Computed values

Task: estimate the DFT-LDA result for Ta3CN2 (Ima2) (remark: doubtful: it includes the strain energy of another functional's geometry).
Answer: formation energy -1.32 eV per atom

Q: What does DFT-LDA give for Mn3Sn (P4mm)?
A: The formation energy is 0.28 eV per atom.

Task: estimate the HSE06 hybrid DFT result for In3Sn2GeSb3 (R3).
Answer: formation energy 0.04 eV per atom

Task: estimate the r2SCAN meta-GGA result for CdZn3O4 (R3m).
Answer: formation energy -1.47 eV per atom